Relaxed structures from a DFT study of CHOH adsorbed on Mo(321) precovered with 5.4 I per nm²

They can include metastable forms and reference structures, such as a clean host or a free molecule. Learned potentials proposed many of the starting structures, and made any amorphous part.

A slab (CH2I6Mo66O), relaxed in rev-vdW-DF2 with the first 30 atoms held:
76
Lattice="9.9571 0 0 -1.9914 11.1768 0 0 0 25" pbc="T T F"
Mo 0 0 6
Mo 7.966 1.863 6
Mo 5.974 3.726 6
Mo 3.983 5.588 6
Mo 1.991 7.451 6
Mo 0 9.314 6
Mo 2.987 0.532 6.841
Mo 0.996 2.395 6.841
Mo 8.961 4.258 6.841
Mo 6.97 6.121 6.841
Mo 4.978 7.983 6.841
Mo 2.987 9.846 6.841
Mo 5.974 1.065 7.683
Mo 3.983 2.927 7.683
Mo 1.991 4.79 7.683
Mo 0 6.653 7.683
Mo 7.966 8.516 7.683
Mo 5.974 10.379 7.683
Mo 8.961 1.597 8.525
Mo 6.97 3.46 8.525
Mo 4.978 5.322 8.525
Mo 2.987 7.185 8.525
Mo 0.996 9.048 8.525
Mo -0.996 10.911 8.525
Mo 3.983 0.266 9.366
Mo 1.991 2.129 9.366
Mo 0 3.992 9.366
Mo 7.966 5.854 9.366
Mo 5.974 7.717 9.366
Mo 3.983 9.58 9.366
Mo 6.996 0.777 10.202
Mo 4.998 2.659 10.196
Mo 3.001 4.513 10.19
Mo 1.01 6.401 10.215
Mo -0.976 8.249 10.205
Mo 6.992 10.122 10.225
Mo 0.043 1.328 11.045
Mo 8.02 3.171 11.049
Mo 6.014 5.044 11.039
Mo 4.031 6.883 11.074
Mo 2.021 8.768 11.057
Mo 0.053 10.625 11.081
Mo 3.003 1.852 11.927
Mo 1.022 3.729 11.886
Mo -0.987 5.59 11.899
Mo 6.989 7.438 11.885
Mo 4.983 9.282 11.92
Mo 3.002 11.166 11.904
Mo 6.06 2.4 12.667
Mo 4.018 4.226 12.736
Mo 1.998 6.096 12.72
Mo 7.994 9.821 12.704
Mo 7.99 0.49 12.765
Mo 0.003 7.973 12.778
Mo 1.015 1.1 13.488
Mo 8.977 2.928 13.497
Mo 7.046 4.772 13.487
Mo 4.95 6.54 13.524
Mo 3.012 8.525 13.484
Mo 1.028 10.37 13.556
Mo 5.986 8.924 14.248
Mo 4.188 1.621 14.293
Mo 1.945 3.575 14.306
Mo 0.082 5.321 14.35
Mo 7.778 7.246 14.334
Mo 3.914 11.072 14.346
C 3.861 4.467 14.888
I 8.146 1.177 15.628
H 3.709 5.323 15.576
I 0.181 7.957 15.647
O 4.533 3.378 15.662
H 5.498 3.587 15.745
I 2.219 0.513 16.044
I 7.178 5.375 16.329
I 3.978 8.919 16.264
I 0.992 4.278 16.857

A slab (CH2I6Mo66O), relaxed in rev-vdW-DF2 with the first 30 atoms held:
76
Lattice="9.9571 0 0 -1.9914 11.1768 0 0 0 25" pbc="T T F"
Mo 0 0 6
Mo 7.966 1.863 6
Mo 5.974 3.726 6
Mo 3.983 5.588 6
Mo 1.991 7.451 6
Mo 0 9.314 6
Mo 2.987 0.532 6.841
Mo 0.996 2.395 6.841
Mo 8.961 4.258 6.841
Mo 6.97 6.121 6.841
Mo 4.978 7.983 6.841
Mo 2.987 9.846 6.841
Mo 5.974 1.065 7.683
Mo 3.983 2.927 7.683
Mo 1.991 4.79 7.683
Mo 0 6.653 7.683
Mo 7.966 8.516 7.683
Mo 5.974 10.379 7.683
Mo 8.961 1.597 8.525
Mo 6.97 3.46 8.525
Mo 4.978 5.322 8.525
Mo 2.987 7.185 8.525
Mo 0.996 9.048 8.525
Mo -0.996 10.911 8.525
Mo 3.983 0.266 9.366
Mo 1.991 2.129 9.366
Mo 0 3.992 9.366
Mo 7.966 5.854 9.366
Mo 5.974 7.717 9.366
Mo 3.983 9.58 9.366
Mo 6.995 0.801 10.221
Mo 4.997 2.649 10.207
Mo 3.002 4.532 10.213
Mo 1.001 6.383 10.172
Mo -0.986 8.256 10.233
Mo 6.996 10.112 10.212
Mo 4.019 6.908 11.049
Mo 0.052 1.311 11.058
Mo 8.007 3.187 11.058
Mo 6.017 5.045 11.081
Mo 2.031 8.749 11.06
Mo 0.043 10.63 11.069
Mo 1.023 3.706 11.821
Mo 3.024 1.853 11.91
Mo -0.959 5.574 11.908
Mo 6.981 7.454 11.894
Mo 5.008 9.29 11.887
Mo 3.008 11.163 11.916
Mo 8.003 0.487 12.689
Mo 4 4.207 12.721
Mo 0.016 7.944 12.731
Mo 5.97 2.357 12.767
Mo 1.983 6.082 12.773
Mo 8.005 9.801 12.786
Mo 0.983 1.128 13.507
Mo 8.966 2.927 13.475
Mo 6.995 4.861 13.516
Mo 3.036 8.521 13.492
Mo 1.045 10.412 13.482
Mo 4.988 6.643 13.563
Mo 1.973 3.428 14.276
Mo 0.053 5.241 14.282
Mo 7.942 7.118 14.33
Mo 5.943 9.128 14.317
Mo 4.018 10.859 14.266
Mo 3.965 1.644 14.36
C 2.838 6.557 14.669
H 3.308 5.803 15.321
I 6.98 2.803 15.516
O 2.448 7.694 15.487
I 7.985 10.636 15.639
H 3.151 7.834 16.169
I 2.056 10.727 16.318
I 5.761 7.205 16.388
I 3.14 3.228 16.729
I -0.451 6.463 16.665

A slab (CH2I6Mo66O), relaxed in rev-vdW-DF2 with the first 30 atoms held:
76
Lattice="9.9571 0 0 -1.9914 11.1768 0 0 0 25" pbc="T T F"
Mo 0 0 6
Mo 7.966 1.863 6
Mo 5.974 3.726 6
Mo 3.983 5.588 6
Mo 1.991 7.451 6
Mo 0 9.314 6
Mo 2.987 0.532 6.841
Mo 0.996 2.395 6.841
Mo 8.961 4.258 6.841
Mo 6.97 6.121 6.841
Mo 4.978 7.983 6.841
Mo 2.987 9.846 6.841
Mo 5.974 1.065 7.683
Mo 3.983 2.927 7.683
Mo 1.991 4.79 7.683
Mo 0 6.653 7.683
Mo 7.966 8.516 7.683
Mo 5.974 10.379 7.683
Mo 8.961 1.597 8.525
Mo 6.97 3.46 8.525
Mo 4.978 5.322 8.525
Mo 2.987 7.185 8.525
Mo 0.996 9.048 8.525
Mo -0.996 10.911 8.525
Mo 3.983 0.266 9.366
Mo 1.991 2.129 9.366
Mo 0 3.992 9.366
Mo 7.966 5.854 9.366
Mo 5.974 7.717 9.366
Mo 3.983 9.58 9.366
Mo 6.987 0.799 10.212
Mo 4.982 2.668 10.191
Mo 2.995 4.528 10.228
Mo 1.009 6.381 10.223
Mo -0.974 8.247 10.221
Mo 6.995 10.124 10.208
Mo 7.984 3.192 11.011
Mo 0.04 1.332 11.092
Mo 6.011 5.051 11.056
Mo 4.019 6.903 11.066
Mo 2.033 8.76 11.064
Mo 0.038 10.632 11.071
Mo 5.008 0.002 11.829
Mo 7.002 7.46 11.834
Mo 3.025 1.834 11.897
Mo 1.021 3.708 11.91
Mo -0.965 5.551 11.926
Mo 5.014 9.293 11.899
Mo 7.967 0.473 12.726
Mo 5.995 2.351 12.72
Mo 4.01 4.204 12.728
Mo 0.014 7.909 12.744
Mo 1.987 6.06 12.816
Mo 7.988 9.801 12.761
Mo 8.841 2.892 13.521
Mo 6.95 4.931 13.484
Mo 4.982 6.673 13.504
Mo 2.99 8.627 13.488
Mo 1.035 10.388 13.493
Mo 1.04 1.194 13.623
Mo 4.069 1.534 14.295
Mo 2.113 3.416 14.322
Mo 7.968 7.194 14.316
Mo 6.015 8.974 14.282
Mo 3.986 10.909 14.298
Mo -0.027 5.295 14.364
C 0.017 2.266 15.203
I 6.758 3.002 15.471
I 2.987 6.686 15.536
I -0.902 10.215 15.506
O 0.505 3.661 15.808
H 9.631 1.729 16.099
I 5.125 10.114 16.708
I 3.34 2.481 16.838
H 0.712 3.626 16.771
I -1.032 6.44 16.81

A slab (CH2I6Mo66O), relaxed in rev-vdW-DF2 with the first 30 atoms held:
76
Lattice="9.9571 0 0 -1.9914 11.1768 0 0 0 25" pbc="T T F"
Mo 0 0 6
Mo 7.966 1.863 6
Mo 5.974 3.726 6
Mo 3.983 5.588 6
Mo 1.991 7.451 6
Mo 0 9.314 6
Mo 2.987 0.532 6.841
Mo 0.996 2.395 6.841
Mo 8.961 4.258 6.841
Mo 6.97 6.121 6.841
Mo 4.978 7.983 6.841
Mo 2.987 9.846 6.841
Mo 5.974 1.065 7.683
Mo 3.983 2.927 7.683
Mo 1.991 4.79 7.683
Mo 0 6.653 7.683
Mo 7.966 8.516 7.683
Mo 5.974 10.379 7.683
Mo 8.961 1.597 8.525
Mo 6.97 3.46 8.525
Mo 4.978 5.322 8.525
Mo 2.987 7.185 8.525
Mo 0.996 9.048 8.525
Mo -0.996 10.911 8.525
Mo 3.983 0.266 9.366
Mo 1.991 2.129 9.366
Mo 0 3.992 9.366
Mo 7.966 5.854 9.366
Mo 5.974 7.717 9.366
Mo 3.983 9.58 9.366
Mo 6.983 0.8 10.234
Mo 4.994 2.66 10.218
Mo 3.009 4.52 10.218
Mo 1.015 6.397 10.207
Mo -0.983 8.255 10.215
Mo 6.972 10.115 10.2
Mo 0.021 10.636 11.031
Mo 0.037 1.32 11.061
Mo 8.004 3.179 11.065
Mo 6.017 5.038 11.063
Mo 4.018 6.911 11.066
Mo 2.023 8.773 11.079
Mo 1.028 3.733 11.839
Mo 6.998 7.46 11.828
Mo 3.017 1.829 11.919
Mo -0.966 5.568 11.9
Mo 5 9.294 11.922
Mo 3.008 11.155 11.866
Mo 7.984 0.486 12.725
Mo 3.997 4.187 12.741
Mo 2.005 6.07 12.749
Mo -0.007 7.928 12.73
Mo 7.976 9.81 12.746
Mo 6.002 2.335 12.787
Mo 0.985 1.204 13.48
Mo 8.971 2.937 13.503
Mo 6.982 4.915 13.488
Mo 5.016 6.668 13.484
Mo 2.97 8.567 13.612
Mo 0.951 10.359 13.568
Mo 4.003 1.562 14.311
Mo 1.992 3.5 14.327
Mo 0.039 5.236 14.285
Mo 7.965 7.191 14.309
Mo 6.039 8.964 14.301
Mo 3.884 10.845 14.335
C 2.132 9.752 15.313
I 6.95 2.957 15.509
I 3.129 6.35 15.513
I -1.157 10.454 15.457
H 2.602 10.759 15.747
H 1.087 8.463 16.32
O 1.711 9.198 16.507
I -0.823 6.4 16.721
I 5.32 10.129 16.725
I 2.989 2.496 16.759
